Calculated properties

## monoclinic LiGaTi2O6 (space group No. 12)
r²SCAN results
E_f: -2.76 eV atom⁻¹

## trigonal HfTaCN (space group No. 164)
r²SCAN results
E_f: -1.17 eV atom⁻¹

## tetragonal LiMnFeSiN4 (space group No. 82)
r²SCAN results
E_f: -0.59 eV atom⁻¹

## tetragonal ZrNb2C3 (space group No. 129)
r²SCAN results
E_f: -0.74 eV atom⁻¹

## hexagonal Al3NbO6 (space group No. 194)
r2SCAN+rVV10 results
E_f: -3.13 eV atom⁻¹

## rhombohedral PbSnTe2 (space group No. 166)
r2SCAN+rVV10 results
E_f: -0.38 eV atom⁻¹

## cubic Be4MoO7 (space group No. 216)
r²SCAN results
E_f: -2.61 eV atom⁻¹

## LaSbTe3 (space group R3m)
optB86b-vdW results
E_f: -0.77 eV atom⁻¹

## Mg2TeSe (space group P3m1)
r2SCAN+rVV10 results
E_f: -1.22 eV atom⁻¹

## orthorhombic Te2O5 (space group No. 18)
HSE06 results
E_f: -0.87 eV atom⁻¹

## Sb6Te13 (space group R-3m)
rev-vdW-DF2 results
E_f: -0.05 eV atom⁻¹

## orthorhombic CsHf3Bi4Sb (space group No. 47)
r²SCAN results
E_f: -0.12 eV atom⁻¹

## orthorhombic Y3RhO (space group No. 63)
r²SCAN results
E_f: -1.62 eV atom⁻¹

## KYTe2 (space group R-3m)
r2SCAN+rVV10 results
E_f: -1.67 eV atom⁻¹

## HgSi2O5 (space group Pbcn)
r2SCAN0 results
E_f: -2.38 eV atom⁻¹

## tetragonal Cr2AlSi3 (space group No. 99)
r²SCAN results
E_f: -0.21 eV atom⁻¹

## orthorhombic ordered BeSn0.5Ge0.5P2 (space group No. 31)
r²SCAN results
E_f: -0.30 eV atom⁻¹

## tetragonal Sc3S4 (space group No. 139)
r2SCAN+rVV10 results
E_f: -2.20 eV atom⁻¹

## hexagonal Tl3PO4 (space group No. 173)
r²SCAN results
E_f: -1.68 eV atom⁻¹

## trigonal PbCu2GeS4 (space group No. 152)
HSE06 results
E_f: -0.46 eV atom⁻¹

## orthorhombic Pt7S8 (space group No. 47)
r2SCAN+rVV10 results
E_f: -0.43 eV atom⁻¹

## antifluorite Li2Te (space group Fm-3m)
HSE06 results
E_f: -1.17 eV atom⁻¹
experiment: formation enthalpy -355.64 kJ/mol (298.15 K)

## MgAs4 (space group P21/c)
r²SCAN results
E_f: -0.30 eV atom⁻¹
experiment: MgAs4 (P41212): formation enthalpy -126 kJ/mol (298 K)

## ZnSnSb2 (space group I-42d)
HSE06+D3 results
E_f: -0.05 eV atom⁻¹

## Ac4AsS3 (space group R-3m)
r²SCAN results
E_f: -2.18 eV atom⁻¹

## tetragonal Ge4SiO4TeSe5 (space group No. 81)
r²SCAN results
E_f: -1.07 eV atom⁻¹

## ZnSeO3 (space group Pnma)
r2SCAN+D4 results
E_f: -1.20 eV atom⁻¹
experiment: ZnSeO3 (phase not stated): formation enthalpy -155.9 kcal/mol (298 K)

## β-brass (CuZn) (space group No. 221)
r²SCAN results
E_f: -0.11 eV atom⁻¹
experiment: formation enthalpy -24.1 kJ/mol (ordered)

## Sc3AlO6 (space group R-3)
r²SCAN results
E_f: -3.72 eV atom⁻¹

## hexagonal CoTe (space group No. 194)
r²SCAN results
E_f: -0.04 eV atom⁻¹
experiment: formation enthalpy -38 kJ/mol (298 K)

## orthorhombic Bi2TiO5 (space group No. 36)
HSE06 results
E_f: -1.92 eV atom⁻¹

## hexagonal BN (space group No. 194)
r2SCAN+rVV10 results
E_f: -1.40 eV atom⁻¹
experiment: formation enthalpy -60.2 kcal/mol (hexagonal, 298 K, fluorine combustion calorimetry)